LAK predicts that the La_Ta substitution in the TaN(001)/amorphous SiO2/TaN(001) sandwich containing 4.0 extra O per nm² (electrode termination layer at interface 1, bonded to 5 N and 1 O atoms, sheet density 8.0×10¹³/cm²) (remark: one site in one model; includes another atom's leaving its site; not checked against measurements) has a formation energy at the electrode's Fermi level (against double hcp La and bcc Ta) of -2.43 eV. LAK gives vacant O site in a stack of (010)-oriented monoclinic HfO2 between TiN(001) contacts with 7.5×10¹⁴ more O atoms per cm² (N = 9.4×10¹³ cm⁻², m-HfO2 site coordinated to 4 Hf, 9.7 Å from the electrode's outermost plane at interface 2) (remark: one site in one model; not checked against measurements) an E_f at the electrode's EF (O2 molecule reference) of 6.57 eV, an energy change for transferring the O from this site into the electrode in place of an inner N, which shifts towards or into the interface (negative when favourable) of 5.99 eV, a reaction energy for O scavenging from this site by an existing N vacancy in the electrode (negative = exothermic) of 1.38 eV and an O transfer energy from this site to the nearer interface (negative = favourable) of 4.32 eV. DFT-r2SCAN predicts that substitutional Nb_Hf in a Mo(110)/m-HfO2(010)/Mo(110) stack with 5.6 excess O atoms per nm² (N = 9.4×10¹³ cm⁻², m-HfO2 site coordinated to 7 O, 10.5 Å from the electrode's outermost plane at interface 2) (remark: one site in one model; not checked against measurements) has a formation energy at the electrode's Fermi level (against bcc Nb and hcp Hf) of 3.47 eV. LAK predicts that H at the position of one O atom in amorphous HfO2 between Ru(0001) electrodes (interface #1, 9.0 Å from the electrode's outermost atomic layer, in amorphous HfO2, CN = 3 (Hf), 10.5×10¹³/cm²) (remark: one site in one model; includes another atom's leaving its site; includes a wider rearrangement of the stack; a lone defect's would differ; not checked against measurements) has a formation energy with the electron reservoir at the electrode Fermi level and H2 and O2 molecules as the atomic reservoirs of 3.52 eV. DFT-PBEsol gives Nb at the position of one Al atom in amorphous Al2O3 between Ru(0001) electrodes (mixed O/Ru site (3 O, 2 Ru), 2.1 Å from the electrode's outermost plane at interface 1, 10.5×10¹³ cm⁻²) (remark: one site in one model; not checked against measurements) a formation energy at the electrode's Fermi level (against bcc Nb and fcc Al) of 1.51 eV.